Simulation summary

Task: estimate the HSEsol result for a (101̄0)-oriented slab of Hf₆AgSb₂ (about 13 Å thick (on the ordered crystal's own axes), with Zr for the outermost Hf).
Answer: computed E_gap 0.00 eV

Q: What does HISS give for Br replacing S in triclinic silver(II) sulphate (space group P1̄) (1 in 6)?
A: The mean density of states in a window of roughly ±0.4 eV centred on EF is 0.281 states/eV per atom.

Q: What does HSE06 give for orthorhombic mercury(II) selenide(100) surface (space group Pmmn) (6.5 Å film)?
A: The EA is 4.60 eV.

Q: What does r2SCAN give for N replacing Se in orthorhombic Pd₃Se (space group Cmcm) (1 in 8)?
A: The substitution energy is 2.88 eV.

Task: estimate the rev-vdW-DF2 result for monoclinic Y₄O₂IBr₃ (space group Cm).
Answer: volume 26.3 Å^3/atom

Task: estimate the WC result for La replacing Ti in ilmenite nickel titanium trioxide (space group R3̄) (1 in 8) (remark: not the ground state).
Answer: cell spin magnetic moment 15 μ_B and maximum spin magnetic moment on a single atom 1.498 μ_B

Task: estimate the HSE06 result for monoclinic Ir₂Ni₈Zn (space group C2/m) (remark: doubtful: it includes the strain energy of another functional's geometry).
Answer: E_f 0.11 eV atom⁻¹

Q: What does HSE06 give for Pb replacing Al in chalcopyrite silver thioaluminate (1 in 8)?
A: The computed largest Eg near the Fermi energy is 1.433 eV, the computed occupied-unoccupied gap is 0.525 eV, the cell spin magnetic moment is 0.999 μ_B and the maximum spin magnetic moment on a single atom is 0.132 μ_B.
In experiments on undoped AgAlS2 (chalcopyrite, I-42d), the band gap is 3.13 eV.

Q: What does HSE06 give for a neutral Hg vacancy (site 2 of 2) in monoclinic ordered Hg₀.₃₇₅Zn₀.₆₂₅Te (space group Cm) (32-atom cell, from the pure elements) (remark: doubtful: it includes the strain energy of another functional's geometry)?
A: The formation energy E_f is 2.27 eV.

Task: estimate the r2SCAN+SOC result for orthorhombic Ca₅InSi₂ (space group Fmmm).
Answer: mean density of states in a window of roughly ±0.4 eV centred on EF 0.561 states/eV per atom

Task: estimate the HSE06 result for rhombohedral Nb₂Mn₃Ge (space group R3̄m).
Answer: mean density of states in a window of roughly ±0.4 eV centred on EF 0.504 states/eV per atom, spin polarization around the Fermi energy -13.14 % and maximum spin magnetic moment on a single atom 2.996 μ_B

Q: What does HSE06+D3 give for monoclinic Hf₄TiSSe₉ (space group Cm)?
A: The mean interlayer spacing ⟨d⟩ is 6.285 Å.